First-principles data

Compound	Symmetry	Case	Method	Remark	Result
ordered Mg0.5Zn0.5O	R-3m, No. 166	(0001) biaxial strain, ε = -1%	CHGNet 0.3.0 (machine-learned potential)	-	energy relative to the unstrained cell 1.780 meV/atom; mean in-plane stress, positive in tension -2.880 GPa
CoNiSi6V	I4mm, No. 107	(001) biaxial strain, ε = +1%	MACE-MPA-0 (machine-learned potential)	-	energy relative to the unstrained cell 1.188 meV/atom; mean in-plane stress, positive in tension 1.397 GPa
Rb2PtCl4	P4/mmm	+3% uniaxial strain along [110]	MACE-MPA-0+D3(BJ) (machine-learned potential)	-	energy relative to the unstrained cell 1.459 meV/atom; uniaxial stress, positive in tension 0.487 GPa
AgCuGa2Se4	I-4, No. 82	biaxially strained by +2% in the (001) plane, cell otherwise fixed	DFT-PBE	-	energy relative to the unstrained cell 6.689 meV/atom; mean in-plane stress, positive in tension 2.164 GPa
AgF3Rb	Pm-3m, No. 221	-0.5% strain applied along the [111] axis	SevenNet-0 (machine-learned potential)	-	energy relative to the unstrained cell 0.035 meV/atom; uniaxial stress, positive in tension -0.126 GPa
HfO4V	Pc, No. 7	(010) biaxial strain, ε = -1.5%	SevenNet-0 (machine-learned potential)	-	energy relative to the unstrained cell 3.801 meV/atom; mean in-plane stress, positive in tension -3.768 GPa
HfNb2O8Zr	Amm2, No. 38	(001) biaxial strain, ε = -2%	PET-MAD-S 1.6 (machine-learned potential)	-	energy relative to the unstrained cell 15.84 meV/atom; mean in-plane stress, positive in tension -12.03 GPa
ordered CdSe0.5Te0.5	P-4m2, No. 115	(001) biaxial strain, ε = -2.4%	PET-OMAD-S+D3(BJ) (machine-learned potential)	-	energy relative to the unstrained cell 4.618 meV/atom; mean in-plane stress, positive in tension -1.008 GPa
ordered In0.5Al0.5P	P-4m2, No. 115	(001) biaxial strain, ε = +2%	PET-OMAD-S (machine-learned potential)	-	energy relative to the unstrained cell 5.386 meV/atom; mean in-plane stress, positive in tension 1.836 GPa
Pb2ZrTiO6 (lead zirconate titanate 50/50)	P4mm, No. 99	(110) biaxial strain, ε = -1.2%	PET-MAD-S 1.6 (machine-learned potential)	-	energy relative to the unstrained cell 2.668 meV/atom; mean in-plane stress, positive in tension -2.666 GPa
Mo2Se3Te	P3m1	+1.6% biaxial strain in the (0001) plane, other dimensions held	PBE+D3(BJ)	-	energy relative to the unstrained cell 6.411 meV/atom; mean in-plane stress, positive in tension 3.140 GPa
hcp Ru	P63/mmc	+1.5% biaxial strain in the (0001) plane	PET-MAD-S 1.6 (machine-learned potential)	-	energy relative to the unstrained cell 10.04 meV/atom; mean in-plane stress, positive in tension 7.741 GPa
SrLaGaO4 (strontium lanthanum gallate)	I4mm, No. 107	(100) biaxial strain, ε = -1%	DFT-PBE	-	energy relative to the unstrained cell 2.318 meV/atom; mean in-plane stress, positive in tension -2.754 GPa
CaIn2Si2	P4mm, No. 99	(001) biaxial strain, ε = +1%	PET-MAD-S 1.6 (machine-learned potential)	-	energy relative to the unstrained cell 1.465 meV/atom; mean in-plane stress, positive in tension 0.816 GPa
ordered Ge0.75Si0.25	R-3m, No. 166	+3% shear deformation between [11-20] and [1-100]	DFT-PBE	-	energy relative to the unstrained cell 3.511 meV/atom; shear stress 1.635 GPa
TiPdSi2	P21/m	-1.2% biaxial strain in the (100) plane	PET-OMAD-S (machine-learned potential)	-	energy relative to the unstrained cell 1.489 meV/atom; mean in-plane stress, positive in tension -1.370 GPa
NbWMo3	Fmm2	+2% biaxial strain in the (001) plane, other dimensions held	revPBE	doubtful	energy relative to the unstrained cell 22.11 meV/atom
SnSi3Ge4	Pmm2	-3% biaxial strain in the (001) plane	DFT-PBEsol	-	energy relative to the unstrained cell 17.85 meV/atom; mean in-plane stress, positive in tension -3.970 GPa
YScTa2O8	P2	+1.5% biaxial strain in the (001) plane	DFT-PBEsol	-	energy relative to the unstrained cell 3.932 meV/atom; mean in-plane stress, positive in tension 3.728 GPa
Fe6Ni5Pt	P4/mmm, No. 123	uniaxial [110] strain of +1.6%, laterally clamped	PET-OMat-S (machine-learned potential)	-	energy relative to the unstrained cell 1.973 meV/atom; uniaxial stress, positive in tension 3.461 GPa
CGe3Si4	Amm2, No. 38	-0.5% strain applied along the [010] axis	MACE-MPA-0 (machine-learned potential)	-	energy relative to the unstrained cell 0.156 meV/atom; uniaxial stress, positive in tension -0.546 GPa
cubic perovskite SrNbO3	Pm-3m	-2.25% biaxial strain in the (001) plane, other dimensions held	MACE-MPA-0 (machine-learned potential)	-	energy relative to the unstrained cell 20.21 meV/atom; mean in-plane stress, positive in tension -11.49 GPa
infinite-layer CaCoO2	P4/mmm, No. 123	uniaxial [100] strain of +1.6%, laterally clamped	rigid-ion Morse (force field)	-	energy relative to the unstrained cell 2.482 meV/atom; uniaxial stress, positive in tension 3.955 GPa
Ge5Si	P-3m1	-2% biaxial strain in the (0001) plane	GFN1-xTB (tight binding)	-	energy relative to the unstrained cell 8.956 meV/atom; mean in-plane stress, positive in tension -3.078 GPa